DFT results

Task: estimate the DD-r2SCAN result for B on Si's site next to P on Si's site in α-quartz SiO2 in P3221 (net spin 1 μB at charge +1 and 0 μB at charge 0, in a metastable form at charge 0).
Answer: charge-state transition level (+/0) referenced to the VBM 2.48 eV and charge-state transition level (+/0) under the CBM 8.10 eV